{"compound": "SrMg₂Rh₂", "space_group": "I4/mmm", "system": "neutral H interstitial defect, 25-atom host supercell, chemical potentials taken from the elemental phases", "method": "DFT (PBEsol)", "formation enthalpy [eV]": -0.64}